First-principles data

Within r²SCAN-D4//ωB97X-D3(BJ), the Cl⁻ + GeH3⁺ ion-pair channel of gas-phase GeH3Cl under electron impact (remark: not checked against measurements) is found to have a thermochemical threshold energy at 0 K of 8.63 eV.
Within scalar-relativistic r²SCAN, the gallium–tantalum neutral-atom pair in isolation (in the lowest electronic state located) is found to have a highest occupied orbital energy (1.4 Å apart) of -4.62 eV, a highest occupied orbital energy (1.5 Å apart) of -4.67 eV, a highest occupied orbital energy (1.6 Å apart) of -4.48 eV, a highest occupied orbital energy (1.8 Å apart) of -4.28 eV, a highest occupied orbital energy (2 Å apart) of -3.99 eV and a highest occupied orbital energy (2.2 Å apart) of -3.54 eV.
Within HSE06 on r²SCAN+rVV10 geometries, charge-compensated B-doped tetragonal Hf0.5Zr0.5O2 (P42/nmc) with B on 12.5% of cation sites and vacancies on 3.12% of O sites (fully relaxed, single Hf14Zr14B4O62 SQS) (remark: not checked against measurements; the tetragonal cell is distorted, and is tetragonal only on average) is found to have a highest filled level relative to the polar Pca21 phase's (aligned at the anions) of -0.01 eV and a lowest empty level relative to the polar Pca21 phase's (aligned at the anions) of -0.50 eV.
Within HISS, near-interfacial O_i defect in an a-Al2O3/a-InGaZnO4 stack (3.9 Å into the amorphous InGaZnO4 from interface 1, bonded to 1 Ga + 2 O at charge +2, bonded to 1 Ga + 2 In at charge -2) (remark: one site in one model; the same calculation in HSE06 missed its lab check) is found to have a transition level above valence band of amorphous InGaZnO4 (0/-2) of 2.30 eV.
the gas-phase reaction Al(NMe2)2(OH) → Al(NMe2)(OH) + NMe2 was studied in a collision-limit estimate on r²SCAN-D4//PBE0-D3(BJ) (remark: not checked against measurements), where its log10 of an upper bound on the high-pressure rate constant in s⁻¹ (200 °C) equals -18.4, its log10 of an upper bound on the high-pressure rate constant in s⁻¹ (300 °C) equals -11.8 and its log10 of an upper bound on the high-pressure rate constant in s⁻¹ (400 °C) equals -7.2.
interstitial O in amorphous In-Ga-Zn-O with an In:Ga:Zn atomic ratio of 2:3:1 (at a site where it rests at charge 0 as a peroxide ion, with O bonded to Ga at 2.11 Å, In at 2.20 Å, In at 2.54 Å, and O bonded to Ga at 2.16 Å, In at 2.17 Å, In at 2.48 Å, Fermi level at the conduction band minimum, against ½O2) was studied in DD-PBE0 (remark: a learned potential made the glass; not checked against measurements, and a related check on crystals missed; one site in one model), where its formation energy (charge 0) equals 0.95 eV.
Within DD-r²SCAN, an interstitial boron atom in monoclinic HfO2 (P21/c, monoclinic) (spin state with total moment 0 μB for defect charge +3 and 1 μB for defect charge +2, metastable form of the defect at charge +2) (remark: one charge is never the lowest (negative U); from an extrapolated curve; such barriers missed their lab check, and real ones can be far lower) is found to have a classical capture barrier from the configuration-coordinate curves (electron capture at charge +3) of 0.00 eV and a Marcus capture barrier (electron capture at charge +3) of 0.00 eV.
the gas-phase dissociation GeMeCl3 → GeMeCl2 + Cl was studied in ωB97M-V//ωB97X-D3(BJ) (remark: not checked against measurements), where its bond dissociation energy at 0 K equals 4.02 eV.
orthorhombic Rh2Ge (Pnma, orthorhombic) (relaxed using the r2SCAN functional, b the shortest axis and c the longest) was studied in PBEsol + Boltzmann transport with a constant mean free path (remark: the same calculation in r2SCAN missed its lab check), where its ordinary weak-field Hall coefficient at 295 K (negative if electron-like) (field along a) equals 1.51 ×10⁻¹⁰ m³/C, its ordinary weak-field Hall coefficient at 295 K (negative if electron-like) (field along b) equals -1.18 ×10⁻¹⁰ m³/C, its ordinary weak-field Hall coefficient at 295 K (negative if electron-like) (field along c) equals -3.83 ×10⁻¹⁰ m³/C and its ordinary weak-field Hall coefficient at 295 K (negative if electron-like) (averaged over directions) equals -1.16 ×10⁻¹⁰ m³/C.
An O atom (in C3H9O3Si; bonded to C and O; accepting an H bond from O) of the adsorbed product of the step O-SiMe3* + O3 → O-SiMe2(CH2-OOOH)* (earlier: SiMe3(NMe2) binds at O-H and loses NMe2 as HNMe2) on α-cristobalite SiO2 (101) with silanol number αOH = 4.9 nm⁻² (single silanols) (surface coverage 0.61 nm⁻²) was studied in r²SCAN+rVV10 (remark: the product may have lower forms), where its bond length O-C equals 1.42 Å, its bond length O-O equals 1.45 Å, its hydrogen-bond length from H to its acceptor (accepted from O) equals 2.03 Å and its height above the adsorbate-free surface's top heavy atom equals 2.1 Å.
Within r²SCAN+rVV10//rev-vdW-DF2, the cleavage of one H atom from adsorbed SiH2Cl to form SiHCl* and H* on the Sc/Si termination of ScSi(010) (axes chosen so that c < a < b) (remark: the same calculation in rev-vdW-DF2 missed its lab check; no saddle, as the path falls straight to the products) is found to have an energy of the proposed path's top above the adsorbed reactant of 0.10 eV.
A Ga atom (bonded to 4 O; to 5 O without the defect; 2.28 Å from the defect) at an O vacancy (charge +2; the missing O was bonded to 3 Ga; nearest metals Ga at 1.8 Å, Ga at 2.1 Å, Ga at 2.3 Å, In at 2.8 Å and Ga at 3.3 Å) in amorphous 1:4:1 indium-gallium-zinc oxide was studied in LAK on r²SCAN geometries (remark: such values missed their lab check; a learned potential made the glass; includes a lasting rearrangement of the glass), where its quadrupole coupling C_Q of ⁷¹Ga equals 17.7 MHz.
Within r²SCAN on HSE06 geometries, indium-site nickel in cubic In2O3 (charge 0, spin 1/2, on the In site with 6 O at a mean 2.18 Å, about Ci symmetry, nucleus: O with 1 Ni at 1.96 Å and 3 In at 2.20 to 2.27 Å, 1.96 Å from the atom with the most spin, mean of 2 alike) (remark: in a test radical the isotropic part was over 25% off the all-electron value) is found to have an isotropic ¹⁷O hyperfine coupling a of -8.41 MHz and an axial ¹⁷O hyperfine coupling b (A∥ = a + 2b) of 3.93 MHz.
Within r²SCAN+rVV10, a surface Si atom (bonded to 3 Si, and to Zr of the adsorbate; 0.1 Å below the adsorbate-free surface's top heavy atom; one of 2 alike) beside intact adsorbed Zr(NMe2)4 on pristine p(2×2)-reconstructed Si(100) with buckled dimers (surface coverage 0.85 nm⁻²) is found to have a shortest bond length Si-Si of 2.37 Å, a longest bond length Si-Si of 2.40 Å and a bond length Si-Zr (to the adsorbate) of 3.03 Å.
Within r²SCAN, GaN (wurtzite), Ca content 16.7% and Ti content 16.7% of cation sites (zero stress, single Ga32Ca8Ti8N48 SQS, monodomain state) (remark: not checked against measurements) is found to have a piezoelectric constant e33 of 1.05 C/m², a piezoelectric constant e31 of -0.45 C/m², a piezoelectric constant e15 of -0.25 C/m² and a piezoelectric constant e31,f of a clamped film of -0.91 C/m².
Within B2GP-PLYP-D3(BJ)//ωB97X-D3(BJ), gaseous SiCl3Br (name: bromotrichlorosilane) (remark: not checked against measurements) is found to have an adiabatic electron affinity of 0.85 eV and an anion vertical detachment energy of 2.81 eV.
Within r²SCAN+rVV10, a bilayer of WSSe (Se-W-S from the bottom) on WSSe (S-W-Se from the bottom) in AbA BcB stacking (sites lettered from the bottom, anions in capitals, in an applied vertical field D/ε0, positive upward, atoms held fixed, steps are vacuum above minus below, without the applied field's own drop) (remark: not checked against measurements) is found to have an electrostatic potential step at 2 V/nm of 2087.0 mV.
Within r²SCAN, P segregant at the Al-terminated Rh(111)/α-Al2O3(0001) coincidence interface (lowest-energy interstitial site, 1 solute per 0.75 nm², 3:1 surface-cell coincidence, twist 30°, Al2O3 strain -2.2% and -2.2%) (remark: not checked against measurements; an idealized interface, with no sites tried inside the Al2O3; the cell's two interfaces act on each other across the thin layer; the host has moments that may be an artifact) is found to have a segregation energy from a substitutional site in bulk Rh (negative if bound) of 0.94 eV.
Within HSE, aluminum-site titanium in monoclinic YAl3N4 (Cm, monoclinic) (chemically ordered alloy, 2a site, 4 N neighbors, mean bond length 1.95 Å, elemental reservoirs) (remark: a hybrid suits this metal reservoir poorly; not checked against measurements) is found to have a formation energy with Fermi level in mid gap of -0.94 eV, a most stable charge with Fermi level in mid gap of 1 e, a formation energy with Fermi level at valence band top (charge +1) of -2.81 eV and a formation energy with Fermi level at valence band top (charge 0) of 0.15 eV.
Within PBE0-D3(BJ)/SMD//B3LYP-D4, the aqueous cleavage of the Si-N bond of Si(OH)3-NHSiH3 (a cluster model of silicon nitride) by OH⁻ (3 further explicit waters, etchant at 1 mol/L, associative path) (remark: this method missed its lab check; ωB97M-V's Si-N barriers are far below those from measured etch rates) is found to have a Gibbs energy barrier at 25 °C (largest rise from the reactants or any minimum reached first) of 59.8 kJ/mol and a log10 of the Eyring rate per bond in s⁻¹ (25 °C, 1 mol/L of etchant) of 2.3.
Within PBE0-D3(BJ)//ωB97X-D3(BJ), the gas-phase DI channel e⁻ + LuOCl → 2e⁻ + LuCl⁺ + O (remark: not checked against measurements) is found to have a thermochemical threshold energy at 0 K of 12.51 eV.
cubic RuAl (Pm-3m, cubic) (uniaxial tension along [111] superimposed on a constant hydrostatic tensile stress of 2 GPa, other stress components relaxed, stress and strain relative to the hydrostatic state) was studied in r²SCAN (remark: not checked against measurements; run without spin, though a magnetic state lies lower at the highest stress; in r2SCAN an instability sets in before the peak), where its ideal tensile strength (first peak of the true stress) equals 23.7 GPa and its engineering tensile strain at the peak stress equals 17.5 %.
polar orthorhombic (Pca21) ZrO2 with La on 6.25% of the cation sites, Ti on 3.12% of the cation sites and compensating vacancies on 1.56% of the O sites (stress-free, one quasi-random Zr29La2TiO63 cell, uniform polarization reversal through the tetragonal structure) was studied in GGA-PBEsol (remark: the same calculation in r2SCAN+rVV10 missed its lab check; real films switch at far lower fields), where its intrinsic coercive field from the path's steepest slope (forward) equals 8.8 MV/cm and its intrinsic coercive field from the path's steepest slope (backward) equals 7.3 MV/cm.
Within r²SCAN+rVV10, one lithium atom on an unsupported 1T-SnS2 monolayer with two sulfur vacancies, one on each side, at the closest possible distance (at the top of the penetration barrier) is found to have a deformation energy of the sheet of 1.72 eV.